amorphous In-Ga-Zn oxide (In:Ga:Zn = 2:1:3), O atom (bonded to 2 In and 1 Ga; 2.95 Å from the defect) at an O vacancy holding one H (charge -1; as H on metal; the missing O was bonded to 2 In, 1 Ga and 1 Zn; nearest metals In at 1.8 Å, In at 2.2 Å, Ga at 2.4 Å, Zn at 2.8 Å and Zn at 3.4 Å); HSE06 on r2SCAN geometries (remark: such values missed their lab check; a learned potential made the glass; it may ionize in a larger cell; metals trap two of the electrons, and in HSE06 such forms are almost never as stable as charge +1; includes a lasting rearrangement of the glass; the sign means little, as η is near 1); quadrupole coupling C_Q of ¹⁷O: 4.97 MHz
amorphous oxide of In and Ga in the atomic ratio 1:5, O atom (bonded to 1 In and 2 Ga; 3.10 Å from the defect) at interstitial H (charge -1; as a hydroxyl; nearest metals Ga at 2.2 Å, Ga at 2.4 Å, In at 2.7 Å, In at 3.0 Å and Ga at 3.2 Å); HSE06 on r2SCAN geometries (remark: such values missed their lab check; a learned potential made the glass; metals trap two of the electrons, and in HSE06 such forms are almost never as stable as charge +1; includes a lasting rearrangement of the glass); quadrupole coupling C_Q of ¹⁷O: 6.12 MHz
In$_{2}$O$_{3}$ in the amorphous state, O atom (bonded to 3 In; to 4 In without the defect; 1.62 Å from the defect) at an O vacancy (charge +2; the missing O was bonded to 3 In; nearest metals In at 2.1 Å, In at 2.2 Å, In at 2.4 Å, In at 2.8 Å and In at 3.3 Å); r²SCAN (remark: such values missed their lab check; a learned potential made the glass); quadrupole coupling C_Q of ¹⁷O: 4.53 MHz; field-gradient asymmetry η: 0.15
amorphous multicomponent oxide with In, Ga and Zn cations in a mole ratio of 3:2:1, O atom (bonded to 2 In and 1 Ga; 2.48 Å from the defect) at interstitial H (charge +1; as a hydroxyl; nearest metals Ga at 2.5 Å, In at 2.6 Å, In at 2.8 Å, In at 3.1 Å and In at 3.3 Å); LAK on r2SCAN geometries (remark: such values missed their lab check; a learned potential made the glass); quadrupole coupling C_Q of ¹⁷O: 4.87 MHz
amorphous multicomponent oxide with In, Ga and Zn cations in a mole ratio of 2:1:2, O atom (bonded to 3 In and 1 Zn at 2.06 to 2.19 Å), defect-free, melt-quenched sample 5; r²SCAN (remark: such values missed their lab check; a learned potential made the glass); quadrupole coupling C_Q of ¹⁷O: -2.66 MHz; field-gradient asymmetry η: 0.70
amorphous oxide of In and Zn in the atomic ratio 2:1, O atom (bonded to 4 In; 2.72 Å from the defect) at interstitial H (charge +1; as a hydroxyl; nearest metals In at 2.6 Å, In at 2.6 Å, In at 2.9 Å, In at 3.4 Å and In at 3.5 Å); r²SCAN (remark: such values missed their lab check; a learned potential made the glass); quadrupole coupling C_Q of ¹⁷O: 3.20 MHz; field-gradient asymmetry η: 0.69
amorphous phase of InGaZnO$_{4}$ (3 K/ps quench), O atom (bonded to 2 In, 1 Ga and 1 Zn at 1.97 to 2.12 Å), defect-free, melt-quenched sample 6; r²SCAN (remark: such values missed their lab check; a learned potential made the glass); quadrupole coupling C_Q of ¹⁷O: -1.86 MHz; field-gradient asymmetry η: 0.40
amorphous oxide of In and Zn in the atomic ratio 5:1, O atom (bonded to 4 In; 2.98 Å from the defect) at interstitial H (charge -1; as H on metal; nearest metals In at 1.8 Å, In at 2.1 Å, In at 2.8 Å, In at 3.1 Å and In at 3.2 Å); r²SCAN (remark: such values missed their lab check; a learned potential made the glass; usually not the lowest form at this charge); quadrupole coupling C_Q of ¹⁷O: 1.85 MHz; field-gradient asymmetry η: 0.79
amorphous multicomponent oxide with In, Ga and Zn cations in a mole ratio of 2:3:1, O atom (bonded to 2 Ga and 1 Zn; 3.74 Å from the defect) at an O vacancy (charge +2; the missing O was bonded to 2 Ga and 1 Zn; nearest metals Zn at 2.2 Å, In at 2.5 Å, Ga at 2.7 Å, Ga at 3.0 Å and Zn at 3.2 Å); r²SCAN (remark: such values missed their lab check; a learned potential made the glass); quadrupole coupling C_Q of ¹⁷O: 5.57 MHz; field-gradient asymmetry η: 0.79
amorphous multicomponent oxide with In, Ga and Zn cations in a mole ratio of 1:3:6, O atom (bonded to 4 Zn; 3.57 Å from the defect) at an O vacancy holding two H (charge 0; as two H on metals; the missing O was bonded to 3 In and 1 Zn; nearest metals Zn at 2.3 Å, In at 2.3 Å, In at 2.4 Å, In at 2.5 Å and In at 3.0 Å); HSE06 on r2SCAN geometries (remark: such values missed their lab check; a learned potential made the glass; the sign means little, as η is near 1); quadrupole coupling C_Q of ¹⁷O: 2.22 MHz
amorphous oxide of In and Ga in the atomic ratio 2:1, O atom (bonded to 1 In and 2 Ga; 2.49 Å from the defect) at interstitial H (charge -1; as H on metal; nearest metals In at 1.8 Å, Ga at 2.5 Å, Ga at 2.8 Å, Ga at 2.9 Å and Ga at 3.0 Å); HSE06 on r2SCAN geometries (remark: such values missed their lab check; a learned potential made the glass; usually not the lowest form at this charge; includes a lasting rearrangement of the glass; the sign means little, as η is near 1); quadrupole coupling C_Q of ¹⁷O: 4.92 MHz
amorphous oxide of Ga and Zn in the atomic ratio 1:2, O atom (bonded to 1 Ga and 3 Zn; 3.11 Å from the defect) at interstitial H (charge +1; as a hydroxyl; nearest metals Ga at 2.4 Å, Zn at 2.5 Å, Zn at 2.5 Å, Zn at 2.7 Å and Zn at 2.7 Å); HSE06 on r2SCAN geometries (remark: such values missed their lab check; a learned potential made the glass; includes a lasting rearrangement of the glass); quadrupole coupling C_Q of ¹⁷O: -3.12 MHz
amorphous In-Ga-Zn oxide (In:Ga:Zn = 1:4:1), O atom (bonded to 1 In and 2 Zn at 1.91 to 1.99 Å), defect-free, quenched sample 3; HSE06 on r2SCAN geometries (remark: such values missed their lab check; a learned potential made the glass); quadrupole coupling C_Q of ¹⁷O: 5.92 MHz
amorphous oxide of Ga and Zn in the atomic ratio 1:1, O atom (bonded to 2 Ga and 2 Zn at 1.86 to 2.28 Å), defect-free, melt-quenched sample 5; HSE06 on r2SCAN geometries (remark: such values missed their lab check; a learned potential made the glass; the sign means little, as η is near 1); quadrupole coupling C_Q of ¹⁷O: 3.68 MHz
Ga$_{2}$O$_{3}$ in the amorphous state, O atom (bonded to 3 Ga; 3.82 Å from the defect) at an O vacancy (charge 0; the missing O was bonded to 4 Ga; nearest metals Ga at 1.2 Å, Ga at 1.7 Å, Ga at 2.2 Å, Ga at 2.5 Å and Ga at 3.5 Å); r²SCAN (remark: such values missed their lab check; a learned potential made the glass); quadrupole coupling C_Q of ¹⁷O: 4.86 MHz; field-gradient asymmetry η: 0.53
amorphous oxide of Ga and Zn in the atomic ratio 2:1, O atom (bonded to 2 Ga and 1 Zn; 3.45 Å from the defect) at interstitial H (charge +1; as a hydroxyl; nearest metals Ga at 2.3 Å, Ga at 2.4 Å, Ga at 2.6 Å, Zn at 2.6 Å and Zn at 3.0 Å); HSE06 on r2SCAN geometries (remark: such values missed their lab check; a learned potential made the glass; the sign means little, as η is near 1); quadrupole coupling C_Q of ¹⁷O: 5.12 MHz